{"compound": "Ta5N6", "space_group": "P63/mcm", "system": "C trapped at a vacancy of N, C next to 5 Ta and 1 N", "method": "PBEsol on rescaled r²SCAN geometries", "remark": "not checked against measurements; the real crystal is probably full of vacancies, unlike this ideal one", "Eb of interstitial C to the vacancy (no ZPE, Eb > 0 for attraction) [eV]": 5.44, "zero-point-corrected vacancy binding energy E_bind of interstitial C (ZPE from r2SCAN, positive when binding is favorable) [eV]": 5.45}
{"compound": "divanadium nitride", "space_group": "P-31m", "system": "V_N–C complex, lowest in energy of the symmetry-distinct N sites, C–V coordination number 6", "method": "r²SCAN+rVV10 on rescaled r²SCAN geometries", "remark": "not checked against measurements; the lowest interstitial has a host atom off its site, which may take a high barrier to reach; in the undisturbed crystal it would dissolve less, bind to vacancies more strongly and perhaps move faster", "Eb of interstitial C to the vacancy (no ZPE, Eb > 0 for attraction) [eV]": 2.23, "zero-point-corrected vacancy binding energy E_bind of interstitial C (ZPE from r2SCAN, positive when binding is favorable) [eV]": 2.23}
{"compound": "tantalum nitride", "space_group": "P-62m", "system": "V_N–C complex, C adjacent to 5 Ta", "method": "PBEsol on rescaled r²SCAN geometries", "remark": "not checked against measurements; the lowest interstitial has a host atom off its site, which may take a high barrier to reach; in the undisturbed crystal it would dissolve less, bind to vacancies much more strongly and perhaps move faster", "Eb of interstitial C to the vacancy (no ZPE, Eb > 0 for attraction) [eV]": 4.28, "zero-point-corrected vacancy binding energy E_bind of interstitial C (ZPE from r2SCAN, positive when binding is favorable) [eV]": 4.28}